First-principles data

We ran HSEsol on a sheet of BN [P-6m2] (1 layer) and found that its ionization potential is 6.66 eV.
We ran SevenNet-l3i5+D3(BJ) (machine-learned potential) on a 2D form of S1 Se1 Sn1 [Cm, #8] (thickness of 2 layers) and found that its cleavage energy is 0.33 J/m².
We ran DFT-PBE on Ge2 Lu1 O7 Sc1 [C2, #5] and found that its hole mass (harmonic mean over directions) is 2.630 m_e.
We ran DFT-PBEsol on Mo3 W4 [I4/mmm, #139] and found that its shear modulus (Hill average) is 141.2 GPa, its Young's modulus (Hill average) is 367.1 GPa, its elastic constant C11 is 520.1 GPa, its elastic constant C12 is 203.1 GPa, its elastic constant C13 is 193.6 GPa and its elastic constant C33 is 526.5 GPa.